Computed values

compound & symmetry & method & result \\
\hline
dihafnium selenide & P6₃/mmc & PBEsol + spin-orbit coupling & unscreened plasma energy ħω_pl 2.3 eV; v_F,rms 0.33 ×10⁶ m/s; total DOS at the Fermi level (both spins) 0.38 per eV per atom; λ 0.24; electron–phonon transport coupling constant λ_tr 0.26; median phonon energy weighted by α_tr²F(ω)/ω 12 meV \\
BaCuSn₂ & Cmcm & PBEsol + spin-orbit coupling & unscreened plasma energy ħω_pl 3.8 eV; v_F,rms 0.60 ×10⁶ m/s; total DOS at the Fermi level (both spins) 0.41 per eV per atom; λ 0.48; electron–phonon transport coupling constant λ_tr 0.49; median phonon energy weighted by α_tr²F(ω)/ω 8.5 meV \\
W₂NiB₂ & Immm & r2SCAN & unscreened plasma energy ħω_pl 3.5 eV; v_F,rms 0.40 ×10⁶ m/s; logarithmic average phonon frequency ω_log 25 meV; Allen–Dynes root-mean-square phonon frequency ω_2 36 meV; product λ⟨ω²⟩ of electron-phonon coupling strength and mean-square phonon energy 350 meV²; λ-weighted median phonon energy 21 meV \\
Zr2Cu & I4/mmm & r2SCAN & unscreened plasma energy ħω_pl 3.8 eV; v_F,rms 0.46 ×10⁶ m/s; total DOS at the Fermi level (both spins) 0.51 per eV per atom; λ 0.49; electron–phonon transport coupling constant λ_tr 0.48; median phonon energy weighted by α_tr²F(ω)/ω 9.2 meV \\
LaMg₈Zn₄ & I4/mmm & r2SCAN & a-axis plasma energy 3.8 eV; c-axis plasma frequency 5.8 eV \\
Fe₂Co₄AlSi & R-3m & PBEsol & ω_p for majority-spin electrons 5.3 eV; Fermi-level DOS of majority-spin electrons 0.19 per eV per atom; λ (majority spin) 0.17; spin-resolved λ_tr for the majority channel 0.18; minority-spin plasma energy 1.5 eV; N(E_F) for minority spin 0.16 per eV per atom \\
niobium diboride & I4₁/amd & r2SCAN & unscreened plasma energy ħω_pl 8.2 eV; v_F,rms 0.85 ×10⁶ m/s; logarithmic average phonon frequency ω_log 35 meV; Allen–Dynes root-mean-square phonon frequency ω_2 47 meV; product λ⟨ω²⟩ of electron-phonon coupling strength and mean-square phonon energy 1500 meV²; λ-weighted median phonon energy 26 meV \\
LaIr3B2 & P6/mmm & r2SCAN & unscreened plasma energy ħω_pl 4.0 eV; v_F,rms 0.52 ×10⁶ m/s; logarithmic average phonon frequency ω_log 8.8 meV; Allen–Dynes root-mean-square phonon frequency ω_2 20 meV; product λ⟨ω²⟩ of electron-phonon coupling strength and mean-square phonon energy 340 meV²; λ-weighted median phonon energy 7.4 meV \\
hexagonal iron monostannide & - & PBEsol & ω_p for majority-spin electrons 3.2 eV; Fermi-level DOS of majority-spin electrons 0.43 per eV per atom; λ (majority spin) 0.42; spin-resolved λ_tr for the majority channel 0.44; minority-spin plasma energy 2.6 eV; N(E_F) for minority spin 0.49 per eV per atom \\
Fe₂Co₃ & I4/mmm & PBEsol & ω_p for majority-spin electrons 5.5 eV; Fermi-level DOS of majority-spin electrons 0.15 per eV per atom; λ (majority spin) 0.077; spin-resolved λ_tr for the majority channel 0.073; minority-spin plasma energy 2.2 eV; N(E_F) for minority spin 0.50 per eV per atom \\
eta-Ti3N2 & R-3m & r2SCAN & unscreened plasma energy ħω_pl 2.8 eV; v_F,rms 0.31 ×10⁶ m/s; total DOS at the Fermi level (both spins) 0.35 per eV per atom; λ 0.33; electron–phonon transport coupling constant λ_tr 0.36; median phonon energy weighted by α_tr²F(ω)/ω 33 meV \\
YPtP & P-6m2 & r2SCAN & a-axis plasma energy 4.3 eV; c-axis plasma frequency 4.2 eV \\
CaPd₂Al₃ & P6/mmm & r2SCAN & a-axis plasma energy 3.6 eV; c-axis plasma frequency 5.4 eV \\
SrPd₄B & Pnma & r2SCAN & a-axis plasma energy 4.2 eV; b-axis plasma energy 3.0 eV; c-axis plasma frequency 2.5 eV \\
Rh₂ZrIn & I4/mmm & r2SCAN & unscreened plasma energy ħω_pl 4.5 eV; v_F,rms 0.67 ×10⁶ m/s; total DOS at the Fermi level (both spins) 0.29 per eV per atom; λ 0.21; electron–phonon transport coupling constant λ_tr 0.26; median phonon energy weighted by α_tr²F(ω)/ω 14 meV \\
Sc₄Sb₃Se & Cmmm & PBEsol + spin-orbit coupling & unscreened plasma energy ħω_pl 3.6 eV; v_F,rms 0.61 ×10⁶ m/s; logarithmic average phonon frequency ω_log 18 meV; Allen–Dynes root-mean-square phonon frequency ω_2 21 meV; product λ⟨ω²⟩ of electron-phonon coupling strength and mean-square phonon energy 92 meV²; λ-weighted median phonon energy 21 meV \\